First-principles data

crystal, system, functional, remark, result
Ru(CH₂CHCH₂)* → Ru(CH₂CHCH)* + H* on Ru(0001), -, harmonic transition-state theory on rev-vdW-DF2, this method missed its lab check on barriers, log10(kf/s⁻¹) at 200 °C 9.9; log10(kf/s⁻¹) at 300 °C 10.2; log10(kf/s⁻¹) at 400 °C 10.5; log10 of the backward rate constant in site⁻¹ s⁻¹ at 300 °C and unit coverages 7.6
the reaction NH3* + I* → NH2* + HI* on Ni/Si-terminated NiSi(111), -, harmonic transition-state theory on RPBE//rev-vdW-DF2, -, "log10 k_fwd (s⁻¹ per site, unit coverages) at 200 °C 0.6; log10 k_fwd (s⁻¹ per site, unit coverages) at 300 °C 3.0; log10 k_fwd (s⁻¹ per site, unit coverages) at 400 °C 4.7; log10 of the backward rate constant in site⁻¹ s⁻¹ at 300 °C and unit coverages 12.6"
reaction cyclo[CH2CH2CH2CH2CHCH]* → cyclo[CH2CH2CH2CHCHCH]* + H* on Si-terminated TiSi(210) (axes b < c < a), -, harmonic transition-state theory on rev-vdW-DF2, this method missed its lab check on barriers, log10(kf/s⁻¹) at 200 °C 6.5; log10(kf/s⁻¹) at 300 °C 7.4; log10(kf/s⁻¹) at 400 °C 8.0; log10 of the backward rate constant in site⁻¹ s⁻¹ at 300 °C and unit coverages 9.2; log10 of the fraction of gas-phase collisions with the surface that lead to reaction at 300 °C -2.1
IrH(PF₃)₄* → Ir(PF₃)₄* + H* step on the Si-terminated IrSi(011) slab (axes b < a < c), -, harmonic transition-state theory on optB88-vdW//rev-vdW-DF2, "the same calculation in rev-vdW-DF2 missed its lab check on barriers; the barrier may be too low, as DFT didn't follow the whole path", log10(kf/s⁻¹) at 200 °C 9.9; log10(kf/s⁻¹) at 300 °C 10.4; log10(kf/s⁻¹) at 400 °C 10.8; log10 of the backward rate constant in site⁻¹ s⁻¹ at 300 °C and unit coverages 7.9; log10 of the fraction of gas-phase collisions with the surface that lead to reaction at 300 °C 0.0
Al(CH₃CH(CH₂)CH₃)2Cl* → Al(CH₃CH(CH₂)CH₃)Cl* + CH₃CH(CH₂)CH₃* on the Al/Ir-terminated IrAl(110) surface, -, harmonic transition-state theory on optB88-vdW//rev-vdW-DF2, the same calculation in rev-vdW-DF2 missed its lab check on barriers; an adsorbate has partly split, log10(kf/s⁻¹) at 200 °C 6.3; log10(kf/s⁻¹) at 300 °C 7.4; log10(kf/s⁻¹) at 400 °C 8.2
surface reaction cyclo[C(CHCH₂)CHCHCHCH](ads) → cyclo[C(CHCH)CHCHCHCH](ads) + H(ads) on Mo(110), -, harmonic transition-state theory on optB88-vdW//rev-vdW-DF2, the same calculation in rev-vdW-DF2 missed its lab check on barriers, log10(kf/s⁻¹) at 200 °C 5.9; log10(kf/s⁻¹) at 300 °C 7.1; log10(kf/s⁻¹) at 400 °C 8.0; log10 of the backward rate constant in site⁻¹ s⁻¹ at 300 °C and unit coverages 3.1
the reaction CF3C(O)2CHC(CF3)O* → hfac* + O* on Cu(111), hfac: hexafluoroacetylacetonate, harmonic transition-state theory on r2SCAN+rVV10//rev-vdW-DF2, the same calculation in rev-vdW-DF2 missed its lab check on barriers, log10(kf/s⁻¹) at 200 °C 8.6; log10(kf/s⁻¹) at 300 °C 9.5; log10(kf/s⁻¹) at 400 °C 10.1; log10 of the backward rate constant in site⁻¹ s⁻¹ at 300 °C and unit coverages 10.0
MoF₆(a) + Si(a) → MoF₅(a) + SiF(a) on Mo₅Si₃(110) (Si-terminated), -, harmonic transition-state theory on optB88-vdW//rev-vdW-DF2, "the same calculation in rev-vdW-DF2 missed its lab check on barriers; the saddle is only one stage's, and another may be higher; DFT didn't follow the whole path", "log10 k_fwd (s⁻¹ per site, unit coverages) at 200 °C 9.0; log10 k_fwd (s⁻¹ per site, unit coverages) at 300 °C 9.7; log10 k_fwd (s⁻¹ per site, unit coverages) at 400 °C 10.3; log10 of the backward rate constant in site⁻¹ s⁻¹ at 300 °C and unit coverages -5.4"
BHN(CH₃)₂* dissociation into N(CH₃)₂* and BH* on W(110), -, harmonic transition-state theory on r2SCAN+rVV10//rev-vdW-DF2, the same calculation in rev-vdW-DF2 missed its lab check on barriers, log10(kf/s⁻¹) at 200 °C -0.2; log10(kf/s⁻¹) at 300 °C 2.1; log10(kf/s⁻¹) at 400 °C 3.8; log10 of the backward rate constant in site⁻¹ s⁻¹ at 300 °C and unit coverages 3.9
bond-breaking step that turns adsorbed CH₂CNHC into adsorbed CH₂CNC plus hydrogen adatom on Co/Si-terminated CoSi(100), -, harmonic transition-state theory on RPBE//rev-vdW-DF2, -, log10(kf/s⁻¹) at 200 °C -0.4; log10(kf/s⁻¹) at 300 °C 2.0; log10(kf/s⁻¹) at 400 °C 3.6; log10 of the backward rate constant in site⁻¹ s⁻¹ at 300 °C and unit coverages -1.8
the reaction CH2C(O)O* + O* → CHC(O)O* + OH* on Rh(111), -, harmonic transition-state theory on optB88-vdW//rev-vdW-DF2, the same calculation in rev-vdW-DF2 missed its lab check on barriers, "log10 k_fwd (s⁻¹ per site, unit coverages) at 200 °C -4.0; log10 k_fwd (s⁻¹ per site, unit coverages) at 300 °C -1.0; log10 k_fwd (s⁻¹ per site, unit coverages) at 400 °C 1.1; log10 of the backward rate constant in site⁻¹ s⁻¹ at 300 °C and unit coverages 2.9"
F–P bond scission of PF* to F* + P* over the Si termination of NiSi₂(111), -, harmonic transition-state theory on optB88-vdW//rev-vdW-DF2, the same calculation in rev-vdW-DF2 missed its lab check on barriers, log10(kf/s⁻¹) at 200 °C 8.8; log10(kf/s⁻¹) at 300 °C 9.5; log10(kf/s⁻¹) at 400 °C 10.0; log10 of the backward rate constant in site⁻¹ s⁻¹ at 300 °C and unit coverages -6.7